First-principles data

With r²SCAN+U, we obtain for MoHfCa₂O₆ in P2₁/c a mean electron effective mass of 7.70 m_e.
With r²SCAN+rVV10, we obtain for NbNa₂FrSe₄ in I-42m a mean electron effective mass of 1.10 m_e.
With r2SCAN, we obtain for Mg₂Fr₃F₇ in I4/mmm a mean electron effective mass of 0.42 m_e.
Calculations on C32H30Cl2N6Pd in C2 with r²SCAN+rVV10 yield a mean electron effective mass of 8.40 m_e.
With r2SCAN, we obtain for B1 LiCl a mean electron effective mass of 0.48 m_e.
Calculations on Ti₈BaO₁₆ in P-1 with r²SCAN+U yield a mean electron effective mass of 9.00 m_e.
With r²SCAN+U, we obtain for Nd2MgFeO6 in P21/c a mean electron effective mass of 10.00 m_e.
With r2SCAN, we obtain for GaNi₂Hf₂Sb in I-42d a mean electron effective mass of 0.61 m_e.
Calculations on Pb₂SrBaBr₈ in Pmmm with r²SCAN+rVV10 yield a mean electron effective mass of 0.39 m_e.
With HSE06, we obtain for Cu₅La₅O₁₃ in P4/m a mean electron effective mass of 1.10 m_e.
Calculations on Cu₂SrBaO₄ in Amm2 with r2SCAN yield a mean electron effective mass of 2.70 m_e.
Calculations on RuSeS in Pmn21 with r2SCAN yield a mean electron effective mass of 0.59 m_e.
With r2SCAN, we obtain for PtTl₂Te₃O₁₂ in R-3m a mean electron effective mass of 1.10 m_e.
Calculations on Cd₂CaSb₂ in P-3m1 with r²SCAN+rVV10 yield a mean electron effective mass of 0.16 m_e.
With r²SCAN+rVV10, we obtain for CdGe₃Br₈ in R-3m a mean electron effective mass of 0.46 m_e.
Calculations on MgCuRb₂Cl₅ in Cmc2₁ with r²SCAN+rVV10 yield a mean electron effective mass of 0.43 m_e.
With r2SCAN, we obtain for WYN₃ in C2/m a mean electron effective mass of 0.49 m_e.
With r2SCAN, we obtain for AuPdTeO₆ in C2/c a mean electron effective mass of 1.20 m_e.
Calculations on Os₂NBr₈ in P-1 with r²SCAN+rVV10 yield a mean electron effective mass of 6.90 m_e.
Calculations on PuY₂Tl₃S₆ in C2/m with r²SCAN+rVV10 yield a mean electron effective mass of 17.00 m_e.
With r²SCAN+rVV10, we obtain for C₂₆H₂₀B₂Br₂N₄O₄ in P-1 a mean electron effective mass of 9.60 m_e.
With r2SCAN, we obtain for GdY7O12 in I212121 a mean electron effective mass of 0.63 m_e.
Calculations on FeB₂ in Pnma with r2SCAN yield a mean electron effective mass of 1.20 m_e.
Calculations on Mn₃CoLi₄O₈ in C2/m with r²SCAN+U yield a mean electron effective mass of 1.50 m_e.
With r2SCAN, we obtain for KAgTeF6 in P3 a mean electron effective mass of 2.00 m_e.
With r²SCAN+rVV10, we obtain for Np₂ScCs₃Te₆ in C2/m a mean electron effective mass of 0.50 m_e.
With r2SCAN, we obtain for PdK₂RbF₅ in P4/mbm a mean electron effective mass of 34.00 m_e.
With r²SCAN+rVV10, we obtain for GaBiSe₃ in P2₁/m a mean electron effective mass of 0.28 m_e.
Calculations on CaZrP₂O₈ in Pnma with r2SCAN yield a mean electron effective mass of 11.00 m_e.
With r2SCAN, we obtain for IrCdSr₂O₆ in P2₁/c a mean electron effective mass of 4.70 m_e.
Calculations on AcNa₃S₃ in R-3 with r²SCAN+rVV10 yield a mean electron effective mass of 0.38 m_e.
Calculations on PuAgKBr₅ in C2/c with r²SCAN+rVV10 yield a mean electron effective mass of 16.00 m_e.